Computed values

| formula | space group | method | remark | highest phonon wavenumber at q = 0 (without LO–TO splitting) [cm⁻¹] |
|---|---|---|---|---|
| triclinic AgTiBr6 | P-1 | DFT (r2SCAN) | without LO-TO splitting | 294 |